Calculations on Sc₂ZrNiCu₂Al₃ in Amm2 with r2SCAN yield a stiffness matrix element C44 of 59.5 GPa, a stiffness matrix element C55 of 90.3 GPa and a stiffness matrix element C66 of 88.4 GPa.

With r2SCAN+rVV10, we obtain for Tb₃SiBr₃ in I4₁32 an average Tb Bader charge of 1.54 e, an average Si Bader charge of -2.18 e and an average Br Bader charge of -0.81 e.